Computed values

| crystal | space group | system | functional | remark | result |
|---|---|---|---|---|---|
| LuY(10-10) | No. 166 | 7.0 Å film | PBE | doubtful: it includes the strain energy of another functional's geometry | surface energy 1.12 J/m² |
| cuprostibite (dicopper antimonide) | - | (0 0 1) surface plane, 6.2 Å film | PBEsol | doubtful | mean density of states in a window of roughly ±0.2 eV centred on EF 0.368 states/eV per atom |
| MgCd5S3Te3 | No. 6 | - | MACE-MPA-0 (machine-learned potential) | - | Voigt–Reuss–Hill shear modulus 14.01 GPa; Hill-averaged Young's modulus 37.71 GPa; νH 0.346 |
| PdPt2Co3O6(0 1 0) | No. 12 | 4.2 Å film | LDA | doubtful: it includes the strain energy of another functional's geometry | surface energy 2.26 J/m² |